Calculated properties

compound  space group  case  functional  result
Ta3Si5C8  P3m1  -  sX-LDA  D(E) averaged from about 0.4 eV below to about 0.4 eV above E_F 0.276 states/eV per atom
La-Pd-Sn compound LaPdSn  Pnma  -  DFT-r2SCAN  mean atomic volume 24.6 A^3/atom
Hf-Zr-Co-In compound Hf2Zr2Co2In5  P2/m  neutral Co antisite on the In site (next to 1 Co, 4 Hf, 5 In and 2 Zr), pure-element reservoirs, 33-atom supercell  DFT-PBEsol  formation enthalpy 1.47 eV
Ca-Mg-Y compound CaMg2Y3  P4/mmm  Mg-site Mn, substituted fraction x = 1/8  DFT-PBEsol  D(E) averaged from about 0.4 eV below to about 0.4 eV above E_F 1.164 states/eV per atom; degree of spin polarisation around E_F -7.80 %; total spin moment per cell 0.520 μ_B; highest spin magnetic moment among all atomic sites 3.274 μ_B
RaSrHfSnO6  F-43m  Ra-site Y, substituted fraction x = 1/4  DFT-r2SCAN  cell parameter a 8.271 Å; average bond length at the dopant site (12 nearest neighbors) 2.792 Å; change in average atomic volume -0.416 %
Zr-Ni-Ag compound Zr2Ni2Ag  P4/mbm  -  DFT-PBEsol  C33 193.6 GPa; C44 62.45 GPa; ν_VRH 0.335; polycrystalline longitudinal sound velocity 5.155 km s⁻¹; transverse elastic wave velocity in the polycrystal 2.570 km s⁻¹; elastic-constant Debye temperature T_D 340.2 K
Si3Ge2C  Cmc21  -  PET-MAD-S 1.6 (machine-learned potential)  mean atomic volume 16.7 A^3/atom
ThOHCl  R-3m  2D form, 3-layer  HISS  effective mass of electrons 2.65 m₀
Y-U-Bi compound Y3UBi4  Pm-3m  -  DFT (LDA)  ΔE_f -0.63 eV atom⁻¹
Mg-Rh-Cu compound MgRhCu2  P4/mmm  neutral N at an interstitial site, 32 atoms per supercell  r2SCAN+D3(BJ)  D(E) averaged from about 0.4 eV below to about 0.4 eV above E_F 0.381 states/eV per atom
V2PtSi2 (vanadium platinum silicide)  P4/mbm  -  DFT-PBEsol  B_0 208 GPa
MgAu5Al  P4/mmm  -  DFT-r2SCAN  D(E) averaged from about 0.4 eV below to about 0.4 eV above E_F 0.268 states/eV per atom